Computed values

LaSc3Co4Ge2Si2 (I4mm) (-3% biaxial strain in the (001) plane) was studied in GGA-PBEsol (remark: doubtful: the gap is so narrow that the bands may be crossed or inverted), where its theoretical smallest direct gap equals 0.045 eV.
Hg<sub>3</sub>Zn<sub>3</sub>Se<sub>4</sub>Te<sub>2</sub> (P3m1) was studied in HSEsol, where its theoretical smallest direct gap equals 0.437 eV.
C<sub>2</sub>H<sub>7</sub>N<sub>3</sub>O<sub>2</sub> (P-1) (under 3 GPa pressure) was studied in HSE06+D3(BJ), where its theoretical smallest direct gap equals 5.080 eV and its directionally averaged hole effective mass (harmonic mean) equals 2.855 m0.
Cu<sub>2</sub>SiS<sub>2</sub>Te (Imm2) (in the Cu<sub>2</sub>GeS<sub>2</sub>Te lattice) was studied in evGW@r²SCAN, where its theoretical smallest direct gap equals 1.509 eV.
Within revPBE0, ZnWO<sub>4</sub> (I4<sub>1</sub>/a) is found to have a theoretical smallest direct gap of 4.594 eV.
Within M06-HF, AgC2N3 (Pnma) (at 8 GPa) is found to have a theoretical smallest direct gap of 10.48 eV.
CdPb4Se5 (I4/mmm) (+2% biaxial strain in the (110) plane) was studied in GGA-PBEsol, where its theoretical smallest direct gap equals 0.517 eV.
In3Ga3P2As4 (P3m1) was studied in HSE, where its theoretical smallest direct gap equals 0.845 eV.
Mo<sub>3</sub>WO<sub>12</sub> (Cm) was studied in HSE, where its theoretical smallest direct gap equals 2.981 eV and its median energy of optical transitions equals 7.159 eV.
Measurements on unstrained In2S3 (β, I41/amd) find a smallest direct gap of 2.03 eV (300 K, optical). Within LMBJ, epsilon-In<sub>2</sub>S<sub>3</sub> ([0001] axis strained uniaxially by -0.75%) is found to have a theoretical smallest direct gap of 2.015 eV.
Within HSE06+D3, C10H6O6 (C2/c) is found to have a theoretical smallest direct gap of 3.503 eV.
KAgHgS<sub>2</sub> (C2/m) (+3% (010) biaxial strain) was studied in B3LYP, where its theoretical smallest direct gap equals 1.507 eV.